Calculated properties

GGA-PBEsol run on Ga3Al2InSb6 (space group Cm), +0.8% uniaxial strain along [100] finished: computed band gap = 0.00 eV
PBE+D3(BJ) run on Ru2ClBr5 (space group Amm2) finished: lattice parameter a = 5.794 Å, unit-cell edge length b = 11.09 Å, c = 6.322 Å, theoretical density = 5.209 g cm⁻³, nearest-neighbor distance averaged over all atoms = 2.449 Å
GGA-PBEsol run on Zr3NbN4 (space group Cmmm), +2.25% shear strain between [001] and [010] finished: electronic DOS in a window of about ±0.2 eV centered on the Fermi energy = 0.375 states/eV per atom, strain energy = 2.216 meV per atom, σ_shear = 2.768 GPa
DFT-LDA run on Ru2Co2CuAl3 (space group P2/m), -1.5% biaxial strain in the (001) plane finished: electronic DOS in a window of about ±0.2 eV centered on the Fermi energy = 0.956 states/eV per atom